DFT results

1. non-crystalline In–Ga–Zn oxide with [In]:[Ga]:[Zn] = 1:4:1, Ga atom (bonded to 4 O; 3.37 Å from the defect) at interstitial H (charge +1; as a hydroxyl; nearest metals Ga at 2.5 Å, In at 2.7 Å, Ga at 2.8 Å, In at 3.1 Å and Ga at 3.2 Å): LAK on r²SCAN geometries (remark: such values missed their lab check; a learned potential made the glass) gallium-71 quadrupolar coupling C_Q 11.9 MHz
2. a-InGaZnO₄ (cooling rate 3 K/ps), Ga atom (bonded to 4 O; 3.78 Å from the defect) at interstitial H (charge -1; as a hydroxyl; nearest metals Ga at 2.3 Å, Ga at 2.5 Å, In at 2.7 Å, In at 2.9 Å and Ga at 2.9 Å): LAK on r²SCAN geometries (remark: such values missed their lab check; a learned potential made the glass; it may ionize in a larger cell; metals trap two of the electrons, and in HSE06 such forms are almost never as stable as charge +1; includes a lasting rearrangement of the glass) gallium-71 quadrupolar coupling C_Q 22.7 MHz
3. non-crystalline In–Ga–Zn oxide with [In]:[Ga]:[Zn] = 2:1:2, Ga atom (bonded to 4 O; 3.51 Å from the defect) at an O vacancy (charge 0; the missing O was bonded to 3 In and 1 Ga; nearest metals Ga at 1.6 Å, In at 1.9 Å, In at 2.4 Å, In at 2.4 Å and Ga at 3.5 Å): LAK on r²SCAN geometries (remark: such values missed their lab check; a learned potential made the glass; the sign means little, as η is near 1) gallium-71 quadrupolar coupling C_Q 23.0 MHz
4. non-crystalline In–Ga–Zn oxide with [In]:[Ga]:[Zn] = 4:2:3, Ga atom (bonded to 4 O at 1.80 to 1.89 Å) (the lower in coupling of 2 such), defect-free quenched configuration #2: r2SCAN meta-GGA (remark: such values missed their lab check; a learned potential made the glass) gallium-71 quadrupolar coupling C_Q 15.5 MHz, electric field gradient asymmetry parameter 0.47
5. non-crystalline In–Ga–Zn oxide with [In]:[Ga]:[Zn] = 2:2:1, Ga atom (bonded to 4 O; 3.97 Å from the defect) at interstitial H (charge -1; as H on metal; nearest metals Ga at 1.6 Å, In at 2.5 Å, Zn at 3.3 Å, Zn at 3.3 Å and In at 3.3 Å): HSE06 on r²SCAN geometries (remark: such values missed their lab check; a learned potential made the glass; usually not the lowest form at this charge) gallium-71 quadrupolar coupling C_Q -17.6 MHz
6. gallium zinc oxide (amorphous, 2 Ga per 1 Zn), Ga atom (bonded to 4 O at 1.79 to 1.89 Å), defect-free quenched configuration #2: r²SCAN with semicore states (remark: such values missed their lab check; a learned potential made the glass) gallium-71 quadrupolar coupling C_Q 17.1 MHz
7. indium gallium oxide (amorphous, 3 In per 1 Ga), Ga atom (bonded to 4 O at 1.83 to 1.88 Å) (the higher in coupling of 2 such), defect-free quenched configuration #2: HSE06 on r²SCAN geometries (remark: such values missed their lab check; a learned potential made the glass) gallium-71 quadrupolar coupling C_Q 18.3 MHz
8. gallium zinc oxide (amorphous, 1 Ga per 2 Zn), Ga atom (bonded to 4 O; 3.93 Å from the defect) at an O vacancy (charge +2; the missing O was bonded to 1 Ga and 2 Zn; nearest metals Zn at 2.1 Å, Ga at 2.5 Å, Zn at 2.5 Å, Ga at 2.6 Å and Ga at 3.7 Å): r2SCAN meta-GGA (remark: such values missed their lab check; a learned potential made the glass) gallium-71 quadrupolar coupling C_Q -10.6 MHz, electric field gradient asymmetry parameter 0.47